First-principles data

Crystal	Theory	Remark	Result
amorphous Si33Se61Te6	r2SCAN+rVV10	a learned potential made the glass	density 3.344 g/cm³; Young's modulus 13.0 GPa; mean coordination 2.66; mean bond length 2.312 Å; formation energy -0.358 eV/atom
melt-quenched amorphous Si0.82B0.18O1.27N0.42	r2SCAN+rVV10	a learned potential made the glass	density 2.433 g/cm³; Young's modulus 101 GPa; mean coordination of the cations 3.80; mean bond length 1.625 Å; formation energy -2.34 eV/atom
a-Co66B29Si5	r2SCAN	a learned potential made the glass	density 7.843 g/cm³; mean coordination 11.8; mean bond length 2.350 Å; formation energy -0.0461 eV/atom
melt-quenched amorphous SiO2-Al2O3-Y2O3 (molar ratio 73.4:23.4:3.2)	r2SCAN+rVV10	a learned potential made the glass	density 2.592 g/cm³; Young's modulus 85.5 GPa; mean coordination of the cations 4.22; mean bond length 1.737 Å; formation energy -3.06 eV/atom
melt-quenched amorphous ZrO2-Nb2O5-BaO (molar ratio 71.1:20.5:8.4)	r2SCAN+rVV10	a learned potential made the glass	density 5.132 g/cm³; Young's modulus 98.4 GPa; mean coordination of the cations 6.34; mean bond length 2.141 Å; formation energy -3.35 eV/atom
melt-quenched amorphous HfO2-Al2O3 (molar ratio 67.5:32.5)	r2SCAN+rVV10	a learned potential made the glass	density 7.044 g/cm³; Young's modulus 169 GPa; mean coordination of the cations 5.65; mean bond length 1.987 Å; formation energy -3.51 eV/atom
amorphous Hf73Ti15Si12 oxide	r2SCAN+rVV10	a learned potential made the glass	density 7.696 g/cm³; Young's modulus 128 GPa; mean coordination of the cations 5.96; mean bond length 2.046 Å; formation energy -3.55 eV/atom
amorphous Ge11Ag6Se43Te40	r2SCAN+rVV10	a learned potential made the glass	density 5.320 g/cm³; Young's modulus 20.2 GPa; mean coordination 2.64; mean bond length 2.617 Å; formation energy 0.00844 eV/atom
melt-quenched amorphous Si0.59B0.41O1.18N0.41	r2SCAN+rVV10	a learned potential made the glass	density 2.274 g/cm³; Young's modulus 76.0 GPa; mean coordination of the cations 3.54; mean bond length 1.569 Å; formation energy -2.25 eV/atom
melt-quenched amorphous TiO2-Nb2O5 (molar ratio 78:22)	r2SCAN+rVV10	a learned potential made the glass	density 4.131 g/cm³; Young's modulus 99.3 GPa; mean coordination of the cations 5.67; mean bond length 1.950 Å; formation energy -3.11 eV/atom
amorphous As34Sb33Te33	r2SCAN+rVV10	a learned potential made the glass	density 5.713 g/cm³; Young's modulus 25.0 GPa; mean coordination 2.81; mean bond length 2.746 Å; formation energy 0.0689 eV/atom
melt-quenched amorphous HfO2-ZrO2-La2O3 (molar ratio 67.8:23:9.3)	r2SCAN+rVV10	a learned potential made the glass	density 8.039 g/cm³; Young's modulus 134 GPa; mean coordination of the cations 6.57; mean bond length 2.193 Å; formation energy -3.73 eV/atom
melt-quenched amorphous Te29.9As24S22.6Ga12Ge11.5	a learned potential	-	density 4.563 g/cm³; number density 34.30 atoms/nm³; mean coordination 2.84
melt-quenched amorphous In2O3-SnO2-Ga2O3 (30.1 mol% In2O3 and 16.9 mol% Ga2O3, balance SnO2)	r2SCAN+rVV10	a learned potential made the glass	density 6.433 g/cm³; Young's modulus 120 GPa; mean coordination of the cations 5.54; mean bond length 2.074 Å; formation energy -1.82 eV/atom
melt-quenched amorphous Al0.62Si0.38O0.79N0.6	r2SCAN+rVV10	a learned potential made the glass	density 2.960 g/cm³; Young's modulus 169 GPa; mean coordination of the cations 4.17; mean bond length 1.791 Å; formation energy -2.23 eV/atom
amorphous Si94B6 oxynitride with 64% N	r2SCAN+rVV10	a learned potential made the glass	density 2.849 g/cm³; Young's modulus 187 GPa; mean coordination of the cations 3.98; mean bond length 1.695 Å; formation energy -1.64 eV/atom
amorphous As30S70	r2SCAN+rVV10	a learned potential made the glass	density 2.779 g/cm³; Young's modulus 12.1 GPa; mean coordination 2.29; mean bond length 2.232 Å; formation energy -0.0236 eV/atom
melt-quenched amorphous Ga2O3-SnO2-SiO2 (molar ratio 35.1:39.2:25.7)	r2SCAN+rVV10	a learned potential made the glass	density 5.009 g/cm³; Young's modulus 107 GPa; mean coordination of the cations 4.83; mean bond length 1.911 Å; formation energy -2.08 eV/atom
melt-quenched amorphous Ge25Sb25Te50	r2SCAN+rVV10	a learned potential made the glass	density 5.788 g/cm³; Young's modulus 28.1 GPa; mean coordination 2.88; mean bond length 2.800 Å; formation energy 0.0443 eV/atom
amorphous As7Se78Te15	r2SCAN+rVV10	a learned potential made the glass	density 4.559 g/cm³; Young's modulus 13.9 GPa; mean coordination 2.12
melt-quenched amorphous Al2O3-SiO2-MgO-SrO (molar ratio 25.8:32.7:23.9:17.6)	r2SCAN+rVV10	a learned potential made the glass	density 3.088 g/cm³; Young's modulus 90.0 GPa; mean coordination of the cations 4.61; mean bond length 1.963 Å; formation energy -3.15 eV/atom
amorphous Si50Al21La17Sr12 oxide	r2SCAN+rVV10	a learned potential made the glass	density 3.625 g/cm³; Young's modulus 79.1 GPa; mean coordination of the cations 4.94; mean bond length 2.042 Å; formation energy -3.24 eV/atom
melt-quenched amorphous Se74Te20Ge6	r2SCAN+rVV10	a learned potential made the glass	density 4.628 g/cm³; Young's modulus 14.7 GPa; mean coordination 2.16; mean bond length 2.464 Å; formation energy 0.0461 eV/atom
melt-quenched amorphous HfO2-Nb2O5-SiO2-Al2O3 (molar ratio 69.4:11.8:12.9:5.9)	r2SCAN+rVV10	a learned potential made the glass	density 6.912 g/cm³; Young's modulus 117 GPa; mean coordination of the cations 5.71; mean bond length 2.011 Å; formation energy -3.38 eV/atom
melt-quenched amorphous La2O3-HfO2-ZrO2-SiO2 (molar ratio 18.3:35.5:28.4:17.8)	r2SCAN+rVV10	a learned potential made the glass	density 6.468 g/cm³; Young's modulus 106 GPa; mean coordination of the cations 6.19; mean bond length 2.207 Å; formation energy -3.64 eV/atom
melt-quenched amorphous HfO2-SrO (molar ratio 50:50)	r2SCAN+rVV10	a learned potential made the glass	density 6.766 g/cm³; Young's modulus 85.2 GPa; mean coordination of the cations 6.13; mean bond length 2.333 Å; formation energy -3.51 eV/atom
melt-quenched amorphous HfO2-Al2O3-TiO2 (molar ratio 67.1:22:11)	r2SCAN+rVV10	a learned potential made the glass	density 7.141 g/cm³; Young's modulus 146 GPa; mean coordination of the cations 5.71; mean bond length 2.007 Å; formation energy -3.51 eV/atom
melt-quenched amorphous SiO2-BaO (molar ratio 89:11)	r2SCAN+rVV10	a learned potential made the glass	density 2.683 g/cm³; Young's modulus 54.6 GPa; mean coordination of the cations 4.32; mean bond length 1.837 Å; formation energy -3.01 eV/atom
amorphous In62Zn21W17 oxide	r2SCAN+rVV10	a learned potential made the glass	density 6.841 g/cm³; Young's modulus 94.9 GPa; mean coordination of the cations 5.42; mean bond length 2.086 Å; formation energy -1.87 eV/atom
melt-quenched amorphous SiO2-Y2O3 (molar ratio 75.8:24.2)	a learned potential	-	density 3.441 g/cm³; number density 72.02 atoms/nm³; mean coordination of the cations 4.994
amorphous Si45Al37Y18 oxide	r2SCAN+rVV10	a learned potential made the glass	density 3.152 g/cm³; Young's modulus 97.9 GPa; mean coordination of the cations 4.58; mean bond length 1.859 Å; formation energy -3.22 eV/atom
melt-quenched amorphous Se50S26Sb24	r2SCAN+rVV10	a learned potential made the glass	density 4.357 g/cm³; Young's modulus 17.4 GPa; mean bond length 2.483 Å; formation energy -0.0560 eV/atom